Simulation summary

| Crystal | Space group | Theory | Result |
|---|---|---|---|
| In3PdMg3 | P63/mmc, #194 | r2SCAN meta-GGA | interband ε2 (3 eV) 7.8; interband ε2 (5 eV) 2.7 |
| Pt5Mg | Cmmm, #65 | r2SCAN meta-GGA | interband ε2 (0.5 eV) 124; interband ε2 (0.75 eV) 83; interband ε2 (1 eV) 62; interband ε2 (1.25 eV) 48; interband ε2 (1.5 eV) 41; interband ε2 (2 eV) 28 |
| In2MgCa | P4/mmm, #123 | r2SCAN meta-GGA | interband ε2 (0.5 eV) 48; interband ε2 (0.75 eV) 44; interband ε2 (1 eV) 38; interband ε2 (1.25 eV) 34; interband ε2 (1.5 eV) 20; interband ε2 (2 eV) 11 |
| PdSi | P4/nmm | r2SCAN meta-GGA | interband ε2 (0.5 eV) 15; interband ε2 (0.75 eV) 16; interband ε2 (1 eV) 21; interband ε2 (1.25 eV) 22; interband ε2 (1.5 eV) 20; interband ε2 (2 eV) 16 |